Computed values

We ran PW6B95-D3(BJ)//ωB97X-D3(BJ) on Rh(CH<sub>2</sub>CHCH<sub>2</sub>)(CO)<sub>2</sub> + SiH<sub>2</sub>Cl<sub>2</sub> → Rh(CH<sub>2</sub>CHCH<sub>2</sub>)(SiH<sub>2</sub>Cl)Cl(CO)<sub>2</sub> (gas phase, oxidative addition) (remark: the same calculation in ωB97M-V missed its lab check on transition metals' reaction enthalpies; a species has a lower, rearranged form) and found that its ΔH<sub>r</sub>(T = 298 K) is 24.8 kJ/mol.
When the gas-phase reaction Ru(EtCp)2 + HF → Ru(EtCp)F + EtCpH is calculated with PBE0-D3(BJ) (remark: not checked against measurements), the 298 K reaction enthalpy is 250.5 kJ/mol and the entropy of reaction at 298 K and 1 bar is 79 J/(mol K).